PBEsol predicts that Al2AsBi (P3m1) (on the lattice of Al2AsSb) has a mean nearest-neighbour (NN) spacing of 2.506 Å and a mean distance between the bismuth site and the 4 closest atoms of 2.648 Å.
HSE06@PBE gives a 2D sheet of zinc tin oxide ZnSn₃O₄ (remark: doubtful) a valence band maximum below the vacuum level of 6.00 eV.